Within GGA-PBEsol, substitutional Si on the Al site (Si_Al) in Al₃Ti [I4/mmm] (Al 4d site, D0_22 structure) (remark: not checked against measurements) is found to have a formation energy relative to the most stable Si site in the extreme Al-rich limit, where a native defect has zero formation energy of 0.05 eV, a formation energy relative to the most stable Si site in the extreme Ti-rich limit, where a native defect has zero formation energy of 0.05 eV and a defect formation energy relative to the lowest-energy Si site, with chemical potentials halfway between their extremes of 0.05 eV.
Si on Ru's site in Ru2Al3 [I4/mmm] was studied in GGA-PBEsol (remark: not checked against measurements), where its formation energy relative to the most stable Si site in the extreme Ru-rich limit, where a native defect has zero formation energy equals 4.52 eV, its formation energy relative to the most stable Si site in the extreme Al-rich limit, where a native defect has zero formation energy equals 0.89 eV and its defect formation energy relative to the lowest-energy Si site, with chemical potentials halfway between their extremes equals 2.70 eV.
Substitutional Si on the Cu site (Si_Cu) in CuAl [C2/m] (Cu site, Wyckoff position 4i, nearest neighbor Al at 2.49 Å, β = 125°) was studied in GGA-PBEsol (remark: not checked against measurements), where its formation energy relative to the most stable Si site in the extreme Cu-rich limit, where a native defect has zero formation energy equals 0.94 eV, its formation energy relative to the most stable Si site in the extreme Al-rich limit, where a native defect has zero formation energy equals 0.16 eV and its defect formation energy relative to the lowest-energy Si site, with chemical potentials halfway between their extremes equals 0.47 eV.